α-cristobalite SiO<sub>2</sub> (101) with silanol number α<sub>OH</sub> = 4.9 nm⁻² (single silanols), C atom (in C4H11N2, which has no bond to the surface; bonded to 3 H and C) of reacted N,N'-dimethylacetamidine (turned into C4H11N2 (with H from the slab, with no bond to the surface)), adsorption density 0.61 nm⁻² by r2SCAN ΔSCF on r2SCAN+rVV10 geometries (remark: its lab check passed, but had no case like this; other products may be lower) → C 1s XPS binding energy referred to the vacuum level of the surface before adsorption and calibrated to a single measured peak 291.64 eV
underdense amorphous InGaZnO<sub>4</sub> of density 4.75 g/cm³, Ga atom (neighbours O at 1.83, 1.89 and 1.90 Å; H at 1.55 Å; nearest metal Zn at 3.06 Å; 1.55 Å from the defect) at interstitial H (charge -1; as H on metal; nearest metals Ga at 1.6 Å, In at 2.9 Å, Zn at 2.9 Å, In at 3.1 Å and Zn at 3.1 Å) by DFT (r2SCAN) (remark: not checked against measurements; a learned potential made the glass; the structure isn't a minimum in HSE06; usually not the lowest form at this charge; includes a lasting rearrangement of the glass; without the cell's charged background, about 0.2 eV higher per unit of positive charge; with the core hole its sign may differ) → initial-state contribution to the Ga 1s binding energy shift from the average over Ga atoms in the defect-free film -0.09 eV, Ga 1s binding energy shift in the initial-state approximation, relative to the same atom without the defect -0.15 eV
substitutional boron impurity on a host site 2.3 Å below the stepped (321) face of molybdenum, structural relaxation displaces boron from the site by r2SCAN+rVV10 on rescaled rev-vdW-DF2 geometries (remark: the same calculation in rev-vdW-DF2 missed its lab check on pure metals) → E<sub>form</sub>(B_Mo) with respect to BH<sub>3</sub>(g) − 3/2 H<sub>2</sub>(g) and solid Mo 0.00 eV, energy of the impurity at this site relative to the same kind of site 4.0 Å deep (negative means more stable here) -1.14 eV
S in place of one Ru atom in the top plane of the Ru(10-10) surface by RPBE on rescaled rev-vdW-DF2 geometries (remark: the same calculation in rev-vdW-DF2 missed its lab check on pure metals; metastable, as the impurity lies lower away from the site) → formation energy of substitutional S on the Ru site relative to H<sub>2</sub>S(g) − H<sub>2</sub>(g) and Ru(s) -0.70 eV, energy of the impurity at this site relative to the same kind of site 4.6 Å deep (negative means more stable here) -3.10 eV